DFT results

Formula	Case	Method	Remark	Result
SiO<sub>2</sub>(101) (α-cristobalite, 4.9 NH<sub>2</sub>/nm²)	reaction N-H* + Sn(NMe2)4 → N-Sn(NMe2)3* + HNMe2 (first ligand exchange), 1.63 nm² cell	transition-state theory on rev-vdW-DF2//r2SCAN+rVV10	r2SCAN+rVV10 missed its lab check on barriers; the surface is metastable, as it has a lower form	base-10 logarithm of the rate constant (s⁻¹) at 100 °C, with the adsorbed state as the initial state 4.4; base-10 logarithm of the rate constant (s⁻¹) at 200 °C, with the adsorbed state as the initial state 6.2; base-10 logarithm of the rate constant (s⁻¹) at 300 °C, with the adsorbed state as the initial state 7.3; base-10 logarithm of the rate constant (s⁻¹) at 400 °C, with the adsorbed state as the initial state 8.1
otherwise chlorine-covered germanium (001)-(2×1) surface	reaction Cl* + H* → HCl(g) (recombinative desorption) at the two atoms of one dimer (Ge-Cl and Ge-H), 2.56 nm² cell	transition-state theory on RPBE//r2SCAN+rVV10	r2SCAN+rVV10 missed its lab check on barriers; the products lie above the transition state	log10 of the rate coefficient for crossing the barrier, in s⁻¹, at 300 °C 1.6; log10 of the rate coefficient for crossing the barrier, in s⁻¹, at 400 °C 3.3; log10 of the rate coefficient for crossing the barrier, in s⁻¹, at 500 °C 4.6
hydrogen-passivated silicon (001) 2×1 surface with one buried Ga atom just under the reaction site	reaction H* + H* → H2(g) (recombinative desorption) at neighbouring atoms of two dimers in one row (Si-H and Si-H), 2.36 nm² cell	transition-state theory on RPBE//r2SCAN+rVV10	r2SCAN+rVV10 missed its lab check on barriers	log10 of the rate coefficient for crossing the barrier, in s⁻¹, at 400 °C -0.4; log10 of the rate coefficient for crossing the barrier, in s⁻¹, at 600 °C 2.7; log10 of the rate coefficient for crossing the barrier, in s⁻¹, at 800 °C 4.7; log10 of the rate coefficient for crossing the barrier, in s⁻¹, at 1000 °C 6.1
wurtzite ZnO(0001) with a bridging hydroxyl coverage of 5.6 OH/nm²	reaction O-H* + GaCl3 → O-GaCl2* + HCl (first ligand exchange), 1.08 nm² cell	transition-state theory on ωB97M-V//r2SCAN+rVV10	r2SCAN+rVV10 missed its lab check on barriers; the polar slab has an unscreened field; the products lie above the transition state; the saddle may be that of another motion	log k (base 10, s⁻¹) relative to an intermediate as the starting state, T = 100 °C -11.7; log k (base 10, s⁻¹) relative to an intermediate as the starting state, T = 200 °C -6.2; log k (base 10, s⁻¹) relative to an intermediate as the starting state, T = 300 °C -2.6; log k (base 10, s⁻¹) relative to an intermediate as the starting state, T = 400 °C -0.1
otherwise uncovered Si<sub>0.5</sub>Ge<sub>0.5</sub>(001)-2×1, commensurate with the silicon lattice at −2.0% strain	reaction SiH2* → SiH* + H* (decomposition of an adsorbed fragment; the group's H moves to a surface Ge atom that is bonded to its site) bridging neighbouring atoms of two dimers in one row (Si and Si), 2.36 nm² cell	transition-state theory on HSE06-D3(BJ)//r2SCAN+rVV10	r2SCAN+rVV10 missed its lab check on barriers; one random arrangement of the alloy; the reference surface relaxed to a lower form	log10 of the rate coefficient for crossing the barrier, in s⁻¹, at 400 °C 4.4; log10 of the rate coefficient for crossing the barrier, in s⁻¹, at 600 °C 6.4; log10 of the rate coefficient for crossing the barrier, in s⁻¹, at 800 °C 7.6; log10 of the rate coefficient for crossing the barrier, in s⁻¹, at 1000 °C 8.5
Si(111) with a monolayer of H (one on each outermost Si atom)	etch step (*Si)Si(OH)3 + H2O(g) + H2O(g) → *SiH + H2O(g) + Si(OH)4(g) (H2O breaking the last Si-Si back bond, with a second H2O as the proton's relay; once the site has reacted with 2 H2O), 1.15 nm² cell	transition-state theory on r2SCAN+rVV10	this method missed its lab check on barriers	log10 of the rate constant of crossing the barrier in s⁻¹ (from an intermediate, 25 °C) -10.3; log10 of the rate constant of crossing the barrier in s⁻¹ (from an intermediate, 250 °C) -1.3; log10 of the rate constant of crossing the barrier in s⁻¹ (from an intermediate, 600 °C) 3.5
Mo(110) with a terrace Br coverage of 3.6 nm⁻²	etch step *MoBr3 + *Br → MoBr4(g) (the Mo is an adatom, and takes Br from the terrace), 1.12 nm² cell	transition-state theory on RPBE//r2SCAN+rVV10	not checked against measurements; the products lie above the transition state	common logarithm of the elementary-step rate constant in s⁻¹ at 25 °C, referenced to an intermediate 6.9; common logarithm of the elementary-step rate constant in s⁻¹ at 250 °C, referenced to an intermediate 9.1; common logarithm of the elementary-step rate constant in s⁻¹ at 600 °C, referenced to an intermediate 10.3
4H-SiC(11-20) with H on all other sites	reaction NH3(g) → NH2* + H* (dissociative adsorption; NH2 goes to the Si atom and H to the C atom) at two bonded surface atoms (bare Si and bare C), 1.07 nm² cell	transition-state theory on r2SCAN+rVV10	this method missed its lab check on barriers	base-10 logarithm of the rate constant (s⁻¹) at 1100 °C, with the adsorbed state as the initial state 11.3; base-10 logarithm of the rate constant (s⁻¹) at 1350 °C, with the adsorbed state as the initial state 11.5; base-10 logarithm of the rate constant (s⁻¹) at 1600 °C, with the adsorbed state as the initial state 11.7
hydroxylated monoclinic ZrO<sub>2</sub>(-111) with 4.5 bridging OH/nm²	reaction O-H* + O-Zr(NEtMe)3* → (O)2Zr(NEtMe)2* + HNEtMe (later ligand exchange; following O-H* + Zr(NEtMe)4 → O-Zr(NEtMe)3* + HNEtMe; the grafted Zr is bonded to two O of the surface), 1.33 nm² cell	transition-state theory on rev-vdW-DF2//r2SCAN+rVV10	r2SCAN+rVV10 missed its lab check on barriers; the products lie above the transition state	log10 of the rate coefficient for crossing the barrier, in s⁻¹, at 100 °C 0.9; log10 of the rate coefficient for crossing the barrier, in s⁻¹, at 200 °C 3.6; log10 of the rate coefficient for crossing the barrier, in s⁻¹, at 300 °C 5.3; log10 of the rate coefficient for crossing the barrier, in s⁻¹, at 400 °C 6.5
H-covered silicon (001) surface with 2×1 periodicity, apart from the reaction site, containing one Sb atom in the nearest like top-layer site not bonded to the reaction site	reaction Si2H6(g) → SiH3* + SiH3* (dissociative adsorption) at the two atoms of one dimer (bare Si and bare Si), no H on Sb, 2.36 nm² cell	transition-state theory on HSE06-D3(BJ)//r2SCAN+rVV10	r2SCAN+rVV10 missed its lab check on barriers	base-10 logarithm of the rate constant (s⁻¹) at 800 °C, with the adsorbed state as the initial state 10.3; base-10 logarithm of the rate constant (s⁻¹) at 1000 °C, with the adsorbed state as the initial state 10.7
adsorbate-free Ru(0001)	reaction N2H4 → NHNH2* + H* (dissociative adsorption), 1.01 nm² cell	transition-state theory on rev-vdW-DF2//r2SCAN+rVV10	r2SCAN+rVV10 missed its lab check on barriers	base-10 logarithm of the rate constant (s⁻¹) at 100 °C, with the adsorbed state as the initial state 4.7; base-10 logarithm of the rate constant (s⁻¹) at 200 °C, with the adsorbed state as the initial state 6.5; base-10 logarithm of the rate constant (s⁻¹) at 300 °C, with the adsorbed state as the initial state 7.7; base-10 logarithm of the rate constant (s⁻¹) at 400 °C, with the adsorbed state as the initial state 8.6
β-Si<sub>3</sub>N<sub>4</sub>(0001) with mixed NH<sub>2</sub> (6.0 per nm²) and NH (6.0 per nm²) termination	reaction N-H* + MgCp2 → N-Mg(C5H5)* + CpH (first ligand exchange), 1.50 nm² cell	transition-state theory on HSE06-D3(BJ)//r2SCAN+rVV10	r2SCAN+rVV10 missed its lab check on barriers; a higher saddle may lie on the way	base-10 logarithm of the rate constant (s⁻¹) at 100 °C, with the adsorbed state as the initial state -5.5; base-10 logarithm of the rate constant (s⁻¹) at 200 °C, with the adsorbed state as the initial state -1.6; base-10 logarithm of the rate constant (s⁻¹) at 300 °C, with the adsorbed state as the initial state 0.8; base-10 logarithm of the rate constant (s⁻¹) at 400 °C, with the adsorbed state as the initial state 2.6
H-precovered GaN(0001), reaction site excepted	reaction NH2* + H* → NH3(g) (recombinative desorption) at two neighbouring top atoms (Al-NH2 and Ga-H), H on three top atoms in four, 1.05 nm² cell	transition-state theory on HSE06-D3(BJ)//r2SCAN+rVV10	r2SCAN+rVV10 missed its lab check on barriers; the products lie above the transition state	log10 of the rate coefficient for crossing the barrier, in s⁻¹, at 700 °C 5.2; log10 of the rate coefficient for crossing the barrier, in s⁻¹, at 900 °C 6.5; log10 of the rate coefficient for crossing the barrier, in s⁻¹, at 1100 °C 7.4